With DFT (r2SCAN), we obtain for Heusler FeCo2Si an average volume of cobalt atoms by Bader partitioning of 11.1 Å^3, an average volume of iron atoms by Bader partitioning of 9.8 Å^3 and an average volume of silicon atoms by Bader partitioning of 11.9 Å^3.
Calculations on Rh2MgP2 [I4/mmm] with DFT (r2SCAN) yield an average volume of magnesium atoms by Bader partitioning of 6.1 Å^3, an average volume of rhodium atoms by Bader partitioning of 17.7 Å^3 and an average volume of phosphorus atoms by Bader partitioning of 16.2 Å^3.
Calculations on Cu2GeF6 [P42/mnm] with DFT (r2SCAN) yield an average volume of copper atoms by Bader partitioning of 12.3 Å^3, an average volume of germanium atoms by Bader partitioning of 5.6 Å^3 and an average volume of fluorine atoms by Bader partitioning of 13.6 Å^3.
With DFT (r2SCAN), we obtain for BiAl2Sc5 [I4/mcm] an average volume of scandium atoms by Bader partitioning of 14.9 Å^3, an average volume of aluminum atoms by Bader partitioning of 32.2 Å^3 and an average volume of bismuth atoms by Bader partitioning of 40.4 Å^3.
With DFT (r2SCAN), we obtain for NaSrCrH6 [F-43m] an average volume of sodium atoms by Bader partitioning of 9.6 Å^3, an average volume of strontium atoms by Bader partitioning of 18.6 Å^3, an average volume of chromium atoms by Bader partitioning of 10.8 Å^3 and an average volume of hydrogen atoms by Bader partitioning of 11.0 Å^3.
Calculations on ZnIr4Ca2As3 [P-4m2] with DFT (r2SCAN) yield an average volume of calcium atoms by Bader partitioning of 12.9 Å^3, an average volume of iridium atoms by Bader partitioning of 22.0 Å^3, an average volume of zinc atoms by Bader partitioning of 12.4 Å^3 and an average volume of arsenic atoms by Bader partitioning of 17.0 Å^3.
With DFT (r2SCAN), we obtain for uranium mononitride [R-3m] an average volume of uranium atoms by Bader partitioning of 17.9 Å^3 and an average volume of nitrogen atoms by Bader partitioning of 11.6 Å^3.
With DFT (r2SCAN), we obtain for Zn4Ni2Sc3 [C2/m] an average volume of scandium atoms by Bader partitioning of 11.4 Å^3, an average volume of nickel atoms by Bader partitioning of 18.7 Å^3 and an average volume of zinc atoms by Bader partitioning of 17.9 Å^3.
Calculations on SnAuYTe3 [Pnma] with r²SCAN+rVV10 yield an average volume of yttrium atoms by Bader partitioning of 16.2 Å^3, an average volume of gold atoms by Bader partitioning of 25.5 Å^3, an average volume of tin atoms by Bader partitioning of 25.9 Å^3 and an average volume of tellurium atoms by Bader partitioning of 36.4 Å^3.
Calculations on Zn3Sc2Y [P4/mmm] with DFT (r2SCAN) yield an average volume of yttrium atoms by Bader partitioning of 17.2 Å^3, an average volume of scandium atoms by Bader partitioning of 12.5 Å^3 and an average volume of zinc atoms by Bader partitioning of 25.5 Å^3.
Calculations on CsBa2Mn2H11 [I4/mmm] with DFT (r2SCAN) yield an average volume of cesium atoms by Bader partitioning of 40.4 Å^3, an average volume of barium atoms by Bader partitioning of 27.0 Å^3, an average volume of manganese atoms by Bader partitioning of 12.0 Å^3 and an average volume of hydrogen atoms by Bader partitioning of 11.7 Å^3.
Calculations on Sn2FeNb [I4mm] with DFT (r2SCAN) yield an average volume of niobium atoms by Bader partitioning of 16.0 Å^3, an average volume of iron atoms by Bader partitioning of 14.1 Å^3 and an average volume of tin atoms by Bader partitioning of 24.4 Å^3.
With DFT (r2SCAN), we obtain for Pt2ZnIn [I4/mmm] an average volume of platinum atoms by Bader partitioning of 19.3 Å^3, an average volume of zinc atoms by Bader partitioning of 11.1 Å^3 and an average volume of indium atoms by Bader partitioning of 13.8 Å^3.
Calculations on Ru10Nb3Sc3B4 [Amm2] with DFT (r2SCAN) yield an average volume of scandium atoms by Bader partitioning of 9.9 Å^3, an average volume of niobium atoms by Bader partitioning of 12.7 Å^3, an average volume of ruthenium atoms by Bader partitioning of 17.1 Å^3 and an average volume of boron atoms by Bader partitioning of 7.9 Å^3.
With DFT (r2SCAN), we obtain for GdOS [Cmce] an average volume of gadolinium atoms by Bader partitioning of 15.2 Å^3, an average volume of oxygen atoms by Bader partitioning of 13.9 Å^3 and an average volume of sulfur atoms by Bader partitioning of 22.6 Å^3.
Calculations on C14H8Se2 [P21/c] with r²SCAN+rVV10 yield an average volume of carbon atoms by Bader partitioning of 11.4 Å^3, an average volume of hydrogen atoms by Bader partitioning of 7.0 Å^3 and an average volume of selenium atoms by Bader partitioning of 27.7 Å^3.
Calculations on Sr2ZnSe3O9 [P-1] with DFT (r2SCAN) yield an average volume of strontium atoms by Bader partitioning of 17.1 Å^3, an average volume of zinc atoms by Bader partitioning of 9.2 Å^3, an average volume of selenium atoms by Bader partitioning of 16.0 Å^3 and an average volume of oxygen atoms by Bader partitioning of 15.0 Å^3.
Calculations on terbium diantimonide [Cmce] with r²SCAN+rVV10 yield an average volume of terbium atoms by Bader partitioning of 18.4 Å^3 and an average volume of antimony atoms by Bader partitioning of 32.0 Å^3.
With DFT (r2SCAN), we obtain for FeMnScC2 [I-4m2] an average volume of scandium atoms by Bader partitioning of 10.0 Å^3, an average volume of manganese atoms by Bader partitioning of 8.9 Å^3, an average volume of iron atoms by Bader partitioning of 9.5 Å^3 and an average volume of carbon atoms by Bader partitioning of 11.3 Å^3.
With DFT (r2SCAN), we obtain for CoMnYSi2 [I-4m2] an average volume of yttrium atoms by Bader partitioning of 14.4 Å^3, an average volume of manganese atoms by Bader partitioning of 12.6 Å^3, an average volume of cobalt atoms by Bader partitioning of 14.3 Å^3 and an average volume of silicon atoms by Bader partitioning of 17.8 Å^3.
With r²SCAN+U+rVV10, we obtain for CoCuBr4 [I-4] an average volume of copper atoms by Bader partitioning of 13.8 Å^3, an average volume of cobalt atoms by Bader partitioning of 13.2 Å^3 and an average volume of bromine atoms by Bader partitioning of 35.5 Å^3.
With DFT (r2SCAN), we obtain for InCuTiZr [P4mm] an average volume of zirconium atoms by Bader partitioning of 17.1 Å^3, an average volume of titanium atoms by Bader partitioning of 12.5 Å^3, an average volume of copper atoms by Bader partitioning of 18.3 Å^3 and an average volume of indium atoms by Bader partitioning of 24.9 Å^3.
Calculations on AsTe2 [P-3m1] with r²SCAN+rVV10 yield an average volume of arsenic atoms by Bader partitioning of 21.9 Å^3 and an average volume of tellurium atoms by Bader partitioning of 30.4 Å^3.
Calculations on magnesium orthoarsenate [I-4] with DFT (r2SCAN) yield an average volume of magnesium atoms by Bader partitioning of 4.7 Å^3, an average volume of arsenic atoms by Bader partitioning of 7.4 Å^3 and an average volume of oxygen atoms by Bader partitioning of 14.5 Å^3.